- scheelite-type HfSiO₄, (110) in-plane biaxial strain of +2.4%: GGA-PBEsol lowest optical phonon at the zone centre (negative if imaginary) 131.8 cm⁻¹, mean electronic relative permittivity 4.386, long-wavelength refractive index (mean over directions) 2.094; vs measured: unstrained HfSiO4 (phase not stated): electronic permittivity = 3.8
- ScYAlN3 (P-3m1): PET-OMAD-S (machine-learned potential) lowest optical phonon at the zone centre (negative if imaginary) 79.17 cm⁻¹, mean lattice thermal conductivity at 300 K 8.053 W/(m K), lattice thermal conductivity across the c axis at 300 K 8.480 W/(m K), lattice thermal conductivity along the c axis at 300 K 7.198 W/(m K), mean lattice thermal conductivity at 300 K with a single isotope of each element 8.054 W/(m K)
- BaMgGa₃ (#119): HSE lowest optical phonon at the zone centre (negative if imaginary) 82.09 cm⁻¹
- ScRuNiAl (#216): BLYP lowest optical phonon at the zone centre (negative if imaginary) 166.6 cm⁻¹
- HfSiC₂ (#186): PET-OMat-S (machine-learned potential) lowest optical phonon at the zone centre (negative if imaginary) 35.21 cm⁻¹
- WPtCd (P4/nmm), -1.5% biaxial strain in the (001) plane: r²SCAN lowest optical phonon at the zone centre (negative if imaginary) 31.88 cm⁻¹
- K₅H₄F (#166): SevenNet-0 (machine-learned potential) lowest optical phonon at the zone centre (negative if imaginary) 46.83 cm⁻¹
- B1 ScN, +4.5% uniaxial strain parallel to [111]: GGA-PBEsol lowest optical phonon at the zone centre (negative if imaginary) 266.2 cm⁻¹
- 3R-MoSe2 (R3m), +1.5% uniaxial strain along [1-100], other dimensions held: rVV10 lowest optical phonon at the zone centre (negative if imaginary) 156.0 cm⁻¹
- Pb₃C₂Ge (#44): r²SCAN lowest optical phonon at the zone centre (negative if imaginary) 45.78 cm⁻¹
- Cu₃Co₄Ge₂ (#164): MACE-MPA-0 (machine-learned potential) lowest optical phonon at the zone centre (negative if imaginary) 86.73 cm⁻¹
- Sr₂ScO₄ (#139): GGA-PBEsol lowest optical phonon at the zone centre (negative if imaginary) 66.87 cm⁻¹
- Na₂CdSiSeTe₃ (#8): SevenNet-l3i5 (machine-learned potential) lowest optical phonon at the zone centre (negative if imaginary) 43.08 cm⁻¹
- TiTa₂Nb₃ (#123), +3% axial strain along [110] at fixed cross-section: GGA-PBEsol lowest optical phonon at the zone centre (negative if imaginary) 48.41 cm⁻¹
- CsAg₂F₃ (#71): GGA-PBEsol lowest optical phonon at the zone centre (negative if imaginary) 36.05 cm⁻¹
- CdHgZn2S4 (I-4), on the lattice of CdHgZn2Se4: HSE lowest optical phonon at the zone centre (negative if imaginary) 42.96 cm⁻¹
- HfTi₂Au₂NiAl₃ (#38): MACE-MPA-0 (machine-learned potential) lowest optical phonon at the zone centre (negative if imaginary) 81.95 cm⁻¹
- C₂ClNO (#2), at a pressure of 6 GPa: rVV10 lowest optical phonon at the zone centre (negative if imaginary) 106.6 cm⁻¹
- CaAl₂Se₄ (#97): r²SCAN lowest optical phonon at the zone centre (negative if imaginary) 58.14 cm⁻¹, mean electronic relative permittivity 5.342, long-wavelength refractive index (mean over directions) 2.311, birefringence (extraordinary less ordinary index) 0.165
- Cu₂TlAlTe₄ (#121): PET-OMAD-S+D3(BJ) (machine-learned potential) lowest optical phonon at the zone centre (negative if imaginary) 39.03 cm⁻¹, mean lattice thermal conductivity at 300 K 4.763 W/(m K), lattice thermal conductivity across the c axis at 300 K 5.073 W/(m K), lattice thermal conductivity along the c axis at 300 K 4.144 W/(m K), mean lattice thermal conductivity at 300 K with a single isotope of each element 4.807 W/(m K)
- GeSi₆C (#156): GGA-PBEsol lowest optical phonon at the zone centre (negative if imaginary) 62.66 cm⁻¹
- Li₃NbSe₂Te₂ (#35): HISS lowest optical phonon at the zone centre (negative if imaginary) 40.98 cm⁻¹
- AlAs (Pa-3), on the lattice of GaAs: r²SCAN lowest optical phonon at the zone centre (negative if imaginary) 92.90 cm⁻¹
- ordered In₀.₅Ga₀.₅P₀.₅Sb₀.₅ (#25), -1.5% uniaxial strain parallel to [100]: r²SCAN lowest optical phonon at the zone centre (negative if imaginary) 30.43 cm⁻¹